formula & symmetry & functional & B$_0$ [GPa] \\
\hline
orthorhombic Hf$_2$Sb$_3$Te & Pnnm, #58 & r²SCAN+rVV10 & 89 \\
Sc4TaN5 & Immm & r²SCAN+rVV10 & 246 \\
monoclinic indium iridium oxide InIrO$_4$ & P2$_1$/c, #14 & DFT-r2SCAN & 205 \\
trigonal Ge$_2$Te$_3$ & P$\bar{3}$1m, #162 & r²SCAN+D4 & 29 \\
Y4SiN3 & P63/mmc & DFT-r2SCAN & 135 \\
tetragonal CuAlGeSe$_4$ & I$\bar{4}$, #82 & DFT-r2SCAN & 45 \\
triclinic Ba$_8$Sr$_7$TcO$_2$(O$_2$)$_{15}$ & P1, #1 & DFT-r2SCAN & 68 \\
rhombohedral MgCd$_3$(CO$_3$)$_4$ & R$\bar{3}$, #148 & DFT-r2SCAN & 108 \\